First-principles data

Within rVV10, Nb1 S4 Ta1 in P6̄m2, No. 187 (ε_biax = +2.4% in the (0001) plane) is found to have an a-axis length of 3.448 Å, a unit-cell edge length c of 11.93 Å, a calculated density of 5.437 g/cm^3, an avg. NN distance rNN of 2.523 Å, a minimum first-shell coordination distance d_min of Ta of 2.522 Å and a longest Ta–neighbour distance in the first coordination sphere of 2.522 Å.

Mo2 S8 W1 Zr1 in Pmm2, No. 25 (uniaxial strain ∥ [100]: -2%) was studied in PBE+D3(BJ), where its a-axis length equals 3.164 Å, its cell parameter along the b axis equals 12.01 Å, its unit-cell edge length c equals 5.664 Å, its calculated density equals 5.581 g/cm^3, its avg. NN distance rNN equals 2.416 Å and its minimum first-shell coordination distance d_min of S equals 2.394 Å.

Within PBEsol, a sheet of VWS2Se2 (+1% uniaxial strain in its plane, at right angles to a shortest lattice vector) is found to have an a-axis length of 3.206 Å, a cell parameter along the b axis of 5.638 Å, an avg. NN distance rNN of 2.393 Å, a vertical height h between the lowest and highest atoms of 3.129 Å, a minimum first-shell coordination distance d_min of W of 2.377 Å and a longest W–neighbour distance in the first coordination sphere of 2.519 Å.

Within PBEsol, Ge2 Nb1 O8 Zr1 in P4̄m2, No. 115 (pressure: 1.5 GPa) is found to have an a-axis length of 3.452 Å, a unit-cell edge length c of 10.49 Å, a calculated density of 6.075 g/cm^3, an avg. NN distance rNN of 1.945 Å, a minimum first-shell coordination distance d_min of O of 1.900 Å and a longest O–neighbour distance in the first coordination sphere of 1.996 Å.